- In-Ga-Zn oxide (amorphous, 5:1:6 metal atomic ratio), Ga atom (bonded to 4 O; 3.74 Å from the defect) at an O vacancy holding one H (charge +1; as H on metal; the missing O was bonded to 4 Zn; nearest metals Zn at 1.9 Å, Zn at 1.9 Å, Zn at 1.9 Å, Zn at 2.2 Å and Ga at 3.4 Å): HSE06 on r²SCAN geometries (remark: such values missed their lab check; a learned potential made the glass) nuclear quadrupole coupling constant C_Q of ⁷¹Ga -10.2 MHz
- β-ZrF4(100) slab with one ZrF4 unit added, reaction Zr(NMe3)2* + 4 F* → ZrF4(NMe3)2(g) at the added Zr atom (originally bonded to 6 F), surface unit cell of 1.54 nm²: rev-vdW-DF2//r²SCAN+rVV10 (remark: not checked against measurements) etch product desorption energy 1.82 eV